Computed values

| Compound | Symmetry | Case | Functional | Remark | Result |
|---|---|---|---|---|---|
| Cs3PoSe | P-6, No. 174 | Sb_Po center (site 2 of 2), 1 in 6 | r2SCAN | - | mean distance between the dopant and its 9 nearest neighbours 4.044 Å; atomic volume change ΔΩ/Ω0 0.147 % |
| Ruddlesden-Popper Ba2ZrO4 | I4/mmm, No. 139 | Hf_Ba center, 1 in 10 | r2SCAN | - | mean distance between the dopant and its 9 nearest neighbours 2.687 Å; atomic volume change ΔΩ/Ω0 -1.560 % |
| Ba2LaRuO6 | R-3, No. 148 | Na_Ba center, 1 in 6 | r2SCAN | not the ground state; doubtful: a label or description may not fit the structure that was computed | mean distance between the dopant and its 9 nearest neighbours 2.879 Å |